{"compound": "amorphous InGaZnO4 (cooled at 3 K/ps)", "system": "12 O atoms (those within 4 Å of the defect) at interstitial H (charge -1; as H on metal; nearest metals In at 1.9 Å, Zn at 1.9 Å, Zn at 2.5 Å, In at 3.2 Å and In at 3.3 Å)", "method": "DFT (r2SCAN)", "remark": "not checked against measurements; a learned potential made the glass; usually not the lowest form at this charge; includes a lasting rearrangement of the glass; without the cell's charged background, about 0.2 eV higher per unit of positive charge", "average O 1s XPS binding-energy shift (initial-state approximation, referenced to the same atoms without the defect) [eV]": 0.01}